DFT results

crystal & symmetry & theory & remark & excess enthalpy over a mechanical mixture of Amm2 Mg$_{4}$La$_{2}$PtLi and Amm2 In$_{4}$La$_{2}$PtLi [meV atom⁻¹] \\
\hline
monoclinic Mg$_{3}$InLa$_{2}$PtLi & Cm & HSE06 hybrid DFT & doubtful: it includes the strain energy of another functional's geometry & -10.78 \\